DFT results

PBEsol predicts that WRh3 intermetallic (P63/mmc) has a phonon resistivity ρph perpendicular to c at T = 300 K of 20.51 uOhm cm, a ρph(300 K) along c of 16.99 uOhm cm, a total EPC strength λ of 0.373 and a 300 K electron mean free path of 6.976 nm.
GFN1-xTB (tight binding) gives Si3Ge7 (R3m) (under biaxial strain of +2% in the (0001) plane) a ΔE vs. the undeformed cell of 8.279 meV atom⁻¹ and a mean in-plane stress σ∥ (positive = tensile) of 2.697 GPa.